Simulation summary

crystal; space group; case; method; remark; result
a 5-atom Mo cluster on monolayer MoTe2; -; -; r2SCAN+rVV10; "this method missed its lab check; reactions weren't searched for, so a lower one may exist"; relative energy of the surface-bond-cleaving geometry versus the lowest-lying intact geometry -9.43 eV
reaction SiCl4* → SiCl3* + Cl* on Si-terminated CoSi2(111) precovered with 2.7 Me-amd per nm²; -; 1.49 nm² cell, Me-amd: N,N'-dimethylacetamidinate; r2SCAN+rVV10//rev-vdW-DF2; "the same calculation in rev-vdW-DF2 missed its lab check on clean surfaces' barriers; the layer has a lower arrangement that the search missed; the barrier may be too low, as DFT didn't follow the whole path"; "ETS − EIS, with the adsorbed reactant as initial state 0.81 eV; TS energy vs. gas-phase reactant 0.21 eV"
monoclinic HfO2; P21/c; interstitial Fe, net spin 3 μB at charge +1 and 2 μB at charge 0; hybrid DFT (HSE06); -; "ΔQ in the one-dimensional configuration coordinate diagram (+1/0) 7.84 amu^½ Å; maximum atomic displacement between charge states +1 and 0 0.94 Å"
aqueous etching of the Si-C bond of Si(OH)2F-CH2SiH3, a cluster model of SiC or SiCO, by a pair of HF molecules; -; microsolvated by 3 additional H2O, c(preassociated etchant) = 1 mol/L, associative path; LC-ωPBE-D3(BJ)/SMD//B3LYP-D4; this method missed its lab check; "complexation free energy at 25 °C (reactant complex minus separated reactants) 23.7 kJ/mol; ΔG‡(TS1) vs. separated reactants (Si–F formation, 25 °C) 59.1 kJ/mol; relative Gibbs energy of intermediate 1 (adduct, 25 °C, separated reactants = 0) 35.9 kJ/mol; Gibbs free energy of TS2 (Si–F bond formation and 3 H transfers) relative to the separated reactants at 25 °C 106.5 kJ/mol; relative Gibbs energy of the adduct INT2 (25 °C, separated reactants as zero) 30.1 kJ/mol; TS3 ΔG relative to infinitely separated reactants, Si-C cleavage and H transfer, 25 °C 144.7 kJ/mol"
amorphous In-Ga-Zn-O (In:Ga:Zn = 1:1:2); -; O atom (neighbours Ga at 1.85 Å (which has 4 O), Ga at 1.87 Å (4 O), Zn at 1.90 Å (4 O)), pristine, quenched model 7, 1 eV broadening, energies calibrated against the measured ZnO peak; LAK with a full core hole on r2SCAN geometries; "such values missed their lab check; a learned potential made the glass"; "photon energy at which the O K-edge absorption cross section first reaches 0.25 Mb 532.45 eV; spectral centroid Ec of the oxygen K-edge absorption in the range 528 to 548 eV 538.51 eV; oxygen K-edge absorption peak energy (1st of 3 peaks) 535.5 eV; O K-edge XAS peak position (peak 2 of 3) 542.2 eV; E_peak (O K-edge absorption, peak 3 of 3) 545.8 eV"
Al3Ni2; P-3m1; freestanding 1.4-nm-thick (11-20)-oriented thin film, number of atomic layers: 7, T: 300 K, transport axis: [0001]; PBEsol on rescaled r2SCAN geometries; not checked against measurements; "ballistic-limit G/W 10.4 G₀/nm; area-normalized ballistic conductance 0.575 ×10¹⁵ S/m²; ballistic conductance per area normalized to the bulk value 1.24; conductivity relative to bulk at the same constant relaxation time 0.968"
amorphous In-Ga-Zn-O (In:Ga:Zn = 1:4:1); -; "Ga atom (neighbours O at 1.81, 1.82, 1.86 and 1.89 Å; nearest metal Zn at 2.92 Å; 2.44 Å from the defect) at interstitial H (charge +1; as a hydroxyl; nearest metals Ga at 2.4 Å, In at 2.7 Å, Ga at 3.0 Å, Zn at 3.1 Å and Ga at 3.4 Å)"; LAK on r2SCAN geometries; "such values missed their lab check; a learned potential made the glass"; "NQCC C_Q for Ga-71 14.9 MHz; asymmetry ηQ of the quadrupole coupling tensor 0.84"
BAs; F-43m; in shear on (001) along [100], other stresses relaxed; HSE06 on r2SCAN geometries; on a coarse k-mesh that may miss the band edges; bandgap at the r2SCAN peak stress 0.00 eV
O vacancy near the amorphous La2O3/amorphous HfO2 interface; -; 4.1 Å deep in a-HfO2 from interface 2, bonded to 3 Hf, for EF at the valence band edge of a-La2O3 and O2 molecules as the reservoir; hybrid DFT (HSE06); "one site in one model; a nearby site is lower; a lower state of another sort isn't counted; a lower structure may be missing; not checked against measurements"; formation energy, charge state +2 0.41 eV
HfO2 with an interfacial layer of SiO2 on Si0.75Ge0.25(001) strained to match silicon; -; "interstitial H (charge 0; spin moment 1 μB; 1.4 Å into the amorphous SiO2 from the Si0.75Ge0.25/SiO2 interface at the channel's lower face; nearest its centre are H at 0.0 Å, Si at 1.5 Å and H at 2.4 Å) in a stack"; PBEsol on HSE06 geometries; "atoms' shifts narrowly missed their lab check; one small model of the interface; the alloy is an ordered stand-in"; "average initial-state O 1s BE shift due to the defect for 2 atoms 3.6 Å from its center 0.01 eV; initial-state shift in the 2p binding energy of one silicon atom caused by the defect centered 3.6 Å away 0.01 eV; average initial-state O 1s BE shift due to the defect for 2 atoms 3.8 Å from its center 0.01 eV; average initial-state Si 2p BE shift due to the defect for 2 atoms 3.9 Å from its center 0.01 eV"
gas-phase reaction CoCp(CO)2 + Si(OCH3)(OSiH3)3 → Co(CH3O)(CO)2 + Si(OSiH3)3(cyclo[CHCHCHCHCH]); -; "second reactant: a molecular model of a methoxy group; surface modeled: silica"; ωB97X-D3(BJ); -; "TS entropy for step 2 of 2 at 298 K and 1 bar relative to the separated reactants, triplet path -214.3 J/(mol K); zero-point energy correction to the transition-state enthalpy of step 2 of 2 relative to separated reactants, triplet pathway -4.0 kJ/mol"
amorphous In-Ga-Zn oxide (In:Ga:Zn = 3:2:1); -; "Ga atom (bonded to 4 O and 1 H; to 4 O without the defect; 1.78 Å from the defect) at an O vacancy holding two H (charge +2; as one H on metal and a hydroxyl; the missing O was bonded to 1 In, 1 Ga and 1 Zn; nearest metals Zn at 1.9 Å, Ga at 1.9 Å, In at 2.3 Å, Ga at 3.3 Å and In at 3.7 Å)"; DFT (r2SCAN); "not checked against measurements; a learned potential made the glass; without the cell's charged background, about 0.2 eV higher per unit of positive charge; with the core hole its sign may differ"; "Ga 1s BE shift (initial state only) vs. mean Ga BE of the defect-free film 0.67 eV; ΔEB(Ga 1s, initial state) with respect to the same site in the defect-free cell 0.82 eV"